According to r²SCAN+rVV10, a slab model of the tetragonal HfO$_{2}$ (101) surface (P42/nmc, free-standing, 6 cation layers) (indexed with a = 3.6 Å, b = 3.6 Å, c = 5.2 Å, no adsorbates, Sc-doped in the second cation layer, 2 Sc on Hf sites and 1 O vacancy per 45 Å² cell) (remark: not checked against measurements; the doped film is only metastable) has a mean effective coordination number (ECoN) of Sc of 6.7, an average Sc bond length of 2.191 angstrom, an average Bader charge of Sc of 2.14 e, a Sc–Sc nearest-neighbour separation of 3.61 angstrom, a d$_{min}$(Sc–V_O) of 4.11 angstrom and a mean bond-vector change far from the dopant atoms of 0.01 angstrom.